Calculated properties

[r2SCAN+rVV10 on rescaled PBEsol geometries] Co [P63/mmc], (0001) cleavage through a layer of interstitial O, 4.78 O per nm² or 1 per 4 primitive cells of the plane, neutral cell, cut between atomic planes 1.98 Å apart (remark: not checked against measurements): change in relaxed work of separation per O atom (bulk-to-surface segregation energy, negative if embrittling) = -2.61 eV, change in relaxed work of separation ΔW_sep/W_sep,0 relative to the pure crystal = -39.1 %, energy per unit cross-sectional area to cleave into two relaxed surfaces = 3.09 J/m²